{"compound": "ordered InP0.6As0.4", "space_group": "I-4m2, tetragonal", "method": "DFT-PBE", "volume [A^3/atom]": 28.1}
{"compound": "Pb2Hf2N3F3", "space_group": "Pmmm", "method": "SevenNet-l3i5 (machine-learned potential)", "lowest optical-branch frequency at the BZ center (negative for an imaginary mode) [cm-1]": -186.8}